At the HSE06 on r2SCAN geometries level, an O atom (bonded to 2 In and 2 Zn at 1.95 to 2.24 Å) in amorphous InGaZnO4 (cooled at 270 K/ps) (defect-free, quenched sample 5) (remark: such values missed their lab check; a learned potential made the glass) shows a nuclear quadrupole coupling constant C_Q of ¹⁷O of -2.79 MHz.
At the rev-vdW-DF2//r2SCAN+rVV10 level, the reaction [C6H4N3]* + HfCp(NMe2)3 → NMe2* + [C6H4N3]Hf(C5H5)(NMe2)2 (HfCp(NMe2)3 = (cyclopentadienyl)tris(dimethylamido)hafnium) at a full inhibitor layer of benzotriazole (bound by benzotriazole + NH2* → C6H4N3* + NH3; 3.4 per nm²), less one molecule per cell, on amorphous Si3N4 surface with 4.3 NH2 nm⁻² and 4.3 NH nm⁻² (surface cell area 1.16 nm²) (remark: not checked against measurements; its edge-sharing tetrahedra may be unusually reactive; one patch of a glass that a learned potential made; the slab has a lower form) shows an apparent barrier (transition state vs. separated reactants) of 1.58 eV, a reaction barrier from the adsorbed state of 2.39 eV, a ΔE_r for forming the adsorbed products from the non-interacting reactants of -1.62 eV and a ΔE_r for non-interacting reactants going to non-interacting products of -0.69 eV.
According to PBE0-D3(BJ), the gas-phase reaction Zn(SiMe3)Cl → ZnCl + SiMe3 has a bond dissociation energy at 298 K (as an enthalpy) of 289.3 kJ mol⁻¹ and a ΔS of reaction at T = 298 K and p = 1 bar of 164 J/(mol K).
At the r²SCAN level, a pair made of Zn-site Mg and Zn-site Ga in B4 OZn (charge +1, atom: Mg with 4 O at 1.95 to 2.00 Å, part of the defect) shows a ground-state Bader charge of Mg of 1.66 e.